Computed values

r2SCAN run on YZrMo4 [F-43m], neutral Y-on-Zr antisite, 24-atom supercell finished: mean outward relaxation of the nearest neighbours around the defect = 0.021 Å, maximum atomic displacement in the host lattice = 0.029 Å